Calculated properties

Task: estimate the HSE06 on r²SCAN+rVV10 geometries result for monoclinic (P21/c) HfO2 with Gd on 6.25% of the cation sites and compensating vacancies on 1.56% of the O sites (clamped to the polar phase's (001) plane at +3% biaxial strain, in its own lowest orientation, one quasi-random Hf30Gd2O63 cell) (remark: not checked against measurements).
Answer: energy relative to the polar Pca21 film -111.9 meV per formula unit

Task: estimate the PBEsol result for the polar Pca2₁ phase of ZrO2 with 6.25 cat.% Nd and compensating vacancies on 1.56% of O sites (on a (111) polar-phase template at +2% epitaxial strain, in its own energetically favored orientation, one Zr30Nd2O63 quasirandom configuration) (remark: not checked against measurements).
Answer: energy relative to the polar Pca21 film 0.0 meV per formula unit

Task: estimate the PBEsol result for vacancy-compensated Mg-doped Hf0.5Zr0.5O2 in the antipolar Pbca structure, 6.25% Mg on cation sites, 3.12% V_O on O sites (on a (001) polar-phase template at -2% epitaxial strain, in its own energetically favored orientation, one Hf15Zr15Mg2O62 quasirandom configuration) (remark: not checked against measurements).
Answer: energy relative to the polar Pca21 film -41.4 meV per formula unit

Task: estimate the PBEsol result for o-Hf0.5Zr0.5O2 (Pca2₁, polar) (on a (011) polar-phase template at +3% epitaxial strain, in its own energetically favored orientation, one Hf16Zr16O64 quasirandom configuration) (remark: not checked against measurements).
Answer: energy relative to the polar Pca21 film 0.0 meV per formula unit

Task: estimate the LDA result for vacancy-compensated La-doped HfO2 in the antipolar Pbca structure, 6.25% La on cation sites, 1.56% V_O on O sites (on a (111) polar-phase template at 0% epitaxial strain, in its own energetically favored orientation, one Hf30La2O63 quasirandom configuration) (remark: not checked against measurements).
Answer: energy relative to the polar Pca21 film -11.1 meV per formula unit

Task: estimate the LDA result for vacancy-compensated N-doped HfO2 (monoclinic, P21/c) with 3.12% N on anion sites and 1.56% vacancies on O sites (coherent with the polar phase's (111) plane at 0% biaxial strain, in its own energetically preferred orientation, Hf32O61N2 simulation cell) (remark: not checked against measurements; the monoclinic phase is strongly distorted).
Answer: energy relative to the polar Pca21 film 53.0 meV per formula unit

Q: What does HSE06 on r²SCAN+rVV10 geometries give for t-phase HfO2 (P42/nmc) with 12.5% Al (cation-site basis) and 3.12% compensating O vacancies (O-site basis) (on a (001) polar-phase template at -2% epitaxial strain, in its own energetically favored orientation, one Hf28Al4O62 quasirandom configuration) (remark: the same calculation in r2SCAN+rVV10 missed its lab check; a more distorted form of the stress-free polar phase is lower; the tetragonal cell is distorted, and is tetragonal only on average)?
A: The energy relative to the polar Pca21 film is -72.4 meV per formula unit.